Calculated properties

## magnesium sulfide (P63/m)
r²SCAN+rVV10 results
mean Bader basin volume (Mg): 6.5 Å³
mean Bader basin volume (S): 42.4 Å³

## nickel tin telluride (Ni6SnTe2) (I4mm)
r2SCAN results
nearest neighbours (Ni–Te): 2.47 Å
nearest neighbours (Ni–Ni): 2.59 Å
nearest neighbours (Ni–Sn): 2.59 Å

## Cu2AsS4 (I-42m)
r2SCAN results
nearest neighbours (As–S): 2.21 Å
nearest neighbours (Cu–S): 2.26 Å

## gallium tin selenide (GaSnSe) (R-3m)
r²SCAN+rVV10 results
formation energy: -0.26 eV per atom

## C10H18CaCl2N2O4 (P21/c)
r²SCAN+rVV10 results
electron mass (along b): 5.5 m_e
electron mass (at 2° from c): 6.8 m_e
electron mass (at 2° from the normal to the bc plane): 47 m_e

## V2MnRu (P4/mmm)
r2SCAN results
remark: metallic, and in good metals electrons carry most of the heat
bulk over shear modulus: 1.36
longitudinal sound speed: 5.72 km/s
transverse sound speed: 3.49 km/s
mean sound speed: 3.85 km/s
Debye temperature: 484 K
minimum lattice thermal conductivity: 1.3 W/(m K)

## cerium americium oxide (Ce3Am2O10) (C2/m)
r2SCAN results
volume: 13.3 Å³ per atom

## scandium gallium sulfide (Sc5GaS4) (I4/m)
r2SCAN results
electrons per atom (filled shells, S 3p): 4.8
band centre from the Fermi level (filled shells, S 3p): -5.33 eV

## Ti4AuIn intermetallic (Cmmm)
r2SCAN results
electrons per atom (filled shells, Ti 3d): 2.9
band centre from the Fermi level (filled shells, Ti 3d): -1.29 eV
electrons per atom (filled shells, Au 5d): 9.5
band centre from the Fermi level (filled shells, Au 5d): -5.16 eV
electrons per atom (filled shells, In 5s): 1.3
band centre from the Fermi level (filled shells, In 5s): -6.19 eV

## NbNiCsO2F4 (C2)
r²SCAN+U results
hole mass (along c): 3.2 m_e

## Sr7SnP6 (Ibam)
r²SCAN+rVV10 results
volume: 31.3 Å³ per atom

## rubidium lithium cerium selenide (Rb2Li2CeSe4) (C2/m)
r²SCAN+rVV10 results
shear modulus: 17.7 GPa
Young's modulus: 44.6 GPa
Poisson ratio: 0.26
density: 4.31 g/cm³
hydrostatic bulk modulus: 30.8 GPa
universal anisotropy index: 0.41